Simulation summary

Within PET-MAD-S 1.6 (machine-learned potential), Zr6GeSb2 (space group P-6) is found to have an energy difference ΔE with respect to the P-62m arrangement having 50% dissimilar-atom pairs of 69.53 meV atom⁻¹.
trigonal Hf6GeAs2 (space group P3, trigonal) was studied in r2SCAN, where its energy difference ΔE with respect to the P-62m arrangement having 50% dissimilar-atom pairs equals 2.365 meV atom⁻¹.
Mg6MnAs2 (space group P-62m) (P-62m order with 42% unlike pairs) was studied in mBEEF (remark: not the ground state; doubtful: it includes the strain energy of another functional's geometry), where its energy difference ΔE with respect to the P-62m arrangement having 50% dissimilar-atom pairs equals 10.01 meV atom⁻¹.